Calculations on KBaGa in P-3m1, No. 164 (wavelength: 633, thickness: 10) with PBEsol yield a CIELAB a* − b* of -13.9.

Calculations on Cs2AgTaTe4 in Fddd with derived from AMSET without the carriers' screening of phonons (r2SCAN's bands fitted to HSE06's, with spin-orbit coupling), and from the phonons' Boltzmann equation (r2SCAN+rVV10) yield a peak p-type ZT at 900 K with the lattice thermal conductivity scaled from 300 K of 1.04.

With Boltzmann equation in the hybrid HSE06, we obtain for Na2MoO4 in Fd-3m a fractional contribution of the wave-like channel to κ_ph at T = 300 K (BTE, HSE06 force constants) of 16.18 %, a ratio of κ_L along the most conductive direction to that along the least conductive at 300 K (Boltzmann transport, HSE06) of 1.00, a phonon thermal conductivity κ_ph at 300 K in the direction of poorest heat conduction, calculated with HSE06 of 1.99 W/m·K, a HSE06-BTE average phonon linewidth normalized by frequency at 300 K of 3.82 % and a direction-averaged lattice thermal conductivity κ_lat at 300 K from the HSE06 phonon BTE of 1.99 W/m·K.

Calculations on the (110) surface plane of Nb3Ni in Pm-3n, No. 223 (non-spin-polarized) with r2SCAN yield a surface energy of 2.63 J/m2.

Calculations on Na2Ba2In in P4/mbm, No. 127 with r2SCAN yield a r.m.s. velocity on the Fermi surface of 2.47 10⁵ m/s, an a-axis plasma frequency of 1.96 eV, a Drude plasma frequency for E ∥ b of 1.96 eV and a Drude plasma frequency for E ∥ c of 2.04 eV.

With r2SCAN+rVV10, we obtain for BaTaSe3 in P63/mmc, No. 194 a K_0 of 53 GPa.

With r2SCAN, we obtain for Fe12SiB5 in I422 a density of 7.27 g/cc, an E_compound − E_competing phases of 38 meV per atom, a cohesion energy of 5.30 eV per atom and a Fermi-level density of states of 0.52 per eV per atom.

With r2SCAN, we obtain for Na2CdIn in Pmma, No. 51 a heat of formation of -0.20 eV per atom.

With self-consistent phonons (a learned potential corrected by r2SCAN, on DFT's structure as the potential relaxed it when warm), we obtain for Ba3Sb2O6 in P-1 a minimum T with no imaginary phonon modes (SCPH + r²SCAN-corrected MLIP) of 0.0 K, an anharmonicity measure σ^A at 300 K without zero-point motion (SCPH, r2SCAN-corrected potential) of 0.29, a static frequency of the softest cell-doubling mode at 300 K (SCPH, r2SCAN-corrected potential) of 21 cm^-1, a static ω(Γ) of the lowest optical branch at T = 300 K (SCPH, ML potential corrected to r2SCAN) of 36 cm^-1, a lowest optical ω_static(Γ), if polar (SCPH, 300 K, r2SCAN-corrected MLP) of 36 cm^-1 and a lowest static phonon frequency in the supercell at 300 K (SCPH, r2SCAN-corrected potential) of 21 cm^-1.

Calculations on antifluorite Na2O with r2SCAN+U yield a shear modulus of 35 GPa and a Young's modulus (Y) of 85 GPa.

With r2SCAN, we obtain for ScV2Al4 in I4/mmm, No. 139 a heat of formation of -0.44 eV per atom.

Calculations on the (11-20) surface plane of ordered CdSe0.8S0.2 in P3m1, No. 156 with r2SCAN+rVV10 yield a surface energy of 0.45 J/m2.